vapor-phase ligand metathesis of Al(CH$_{3}$)$_{2}$Cl with Al(C$_{2}$H$_{5}$)$_{3}$ giving Al(C$_{2}$H$_{5}$)(CH$_{3}$)$_{2}$ and Al(C$_{2}$H$_{5}$)$_{2}$Cl by ωB97M-V//ωB97X-D3(BJ) (remark: not checked against measurements; no saddle was found, and the real rate may be far lower) => upper bound on log10(reaction probability per collision) at 100 °C (high-pressure limit) -0.1, upper bound on log10(reaction probability per collision) at 200 °C (high-pressure limit) -0.1, upper bound on log10(reaction probability per collision) at 300 °C (high-pressure limit) -0.1, upper bound on log10(reaction probability per collision) at 400 °C (high-pressure limit) -0.1
amorphous InGaZnO4 (cooled at 3 K/ps), Ga atom (neighbours O at 1.87, 1.89 and 1.91 Å; H at 1.56 Å; nearest metal In at 2.91 Å; 1.53 Å from the defect) at an O vacancy holding one H (charge +1; as H on metal; the missing O was bonded to 1 Ga and 2 Zn; nearest metals Ga at 1.5 Å, Zn at 2.0 Å, Zn at 2.6 Å, Ga at 2.9 Å and Ga at 2.9 Å) by HSE06 ΔSCF on r²SCAN geometries (remark: not checked against measurements; a learned potential made the glass; includes a lasting rearrangement of the glass; without the cell's charged background, about 0.2 eV higher per unit of positive charge) => Ga 2p chemical shift in binding energy, referenced to the average of all Ga sites in the defect-free film 0.05 eV
the reaction SiHCH3* → SiCH3* + H* on Si-terminated C49-TiSi2(021) (axes a < c < b) by RPBE//rev-vdW-DF2 (remark: not checked against measurements) => Δ$_{r}$E for separately adsorbed species -0.47 eV
an isolated pair of neutral Be and La atoms, lowest electronic state found, head-on collision, by centre-of-mass energy by scalar-relativistic CCSD(T) (remark: not checked against measurements) => minimum interatomic separation R$_{min}$ in a collision at 1 eV 2.016 Å, minimum interatomic separation R$_{min}$ in a collision at 10 eV 1.433 Å, minimum interatomic separation R$_{min}$ in a collision at 30 eV 1.153 Å, minimum interatomic separation R$_{min}$ in a collision at 100 eV 0.843 Å, minimum interatomic separation R$_{min}$ in a collision at 300 eV 0.600 Å, minimum interatomic separation R$_{min}$ in a collision at 1000 eV 0.3841 Å